Simulation summary

rhombohedral ordered Cd0.5Zn0.5SnO3 (space group R3) / PBE / electron band mass 0.17 m_0
monoclinic ordered Ge0.5Sn1.5SiN4 (space group Pm) / PW91 / electron band mass 0.25 m_0
rhombohedral SnZnSe2 (space group R3m), two-dimensional (2D) nanosheet, 2 monolayers / rev-vdW-DF2 / electron band mass 0.43 m_0
monoclinic YZnSiN3 (space group Cc) / r²SCAN / electron band mass 0.64 m_0
orthorhombic ordered AlP0.5As0.25Sb0.25 (space group Pmm2) / r²SCAN / electron band mass 0.28 m_0
orthorhombic ordered W0.5Mo0.5O3 (space group Pmn2_1), two-dimensional (2D) nanosheet, 2 monolayers / rev-vdW-DF2 / electron band mass 0.52 m_0
K2B2ZrO6 (space group R-3m) / r²SCAN / electron band mass 1.11 m_0
monoclinic ordered Cd0.75Hg0.25Te0.5S0.5 (space group Cm) / LAK / electron band mass 0.09 m_0
3R-WS2 (space group R3m), sheet, 3 layers / PBE+D3(BJ) / electron band mass 0.64 m_0
monoclinic CsAg2Cl2I (space group P2_1/m) / PBEsol / electron band mass 0.41 m_0
CdCl2 (space group P-4m2), sheet, 1 layer / r²SCAN+D3(BJ) / electron band mass 0.56 m_0
monoclinic ordered ZnGa0.5Al0.5InO4 (space group C2/m) / PBE / electron band mass 0.22 m_0
rhombohedral ScAlInGaO6 (space group R3) / r²SCAN / electron band mass 0.36 m_0
Na2MgMn3O8 (space group R-3m) / PBE / electron band mass 1.47 m_0
monoclinic LuTaO4 (space group C2/m) / rSCAN / electron band mass 1.06 m_0
Sr2TiPbO6 (space group P4mm) / PBE (remark: doubtful) / electron band mass 1.24 m_0
monoclinic CaPbZrTiO6 (space group Pm) / LDA+U (remark: doubtful) / electron band mass 0.90 m_0
β-GaS (space group P6_3/mmc) / PBE+D3(BJ) / electron band mass 0.58 m_0
NaBiZr2O6 (space group C2/m) / PBEsol / electron band mass 1.54 m_0
monoclinic ordered Ga0.2Al0.8P0.8As0.2 (space group Cm) / LDA (remark: doubtful) / electron band mass 0.33 m_0
Sn2NBr (space group Pmn21) / SCAN / electron band mass 0.22 m_0
monoclinic AlScO3 (space group C2/m) / PBE (remark: doubtful) / electron band mass 1.43 m_0
trigonal ordered InTe0.5Se0.5 (space group P3m1) / r²SCAN+D3(BJ) / electron band mass 0.10 m_0
monoclinic ordered Sn0.2Si0.8C (space group Cm) / optB88-vdW / electron band mass 0.29 m_0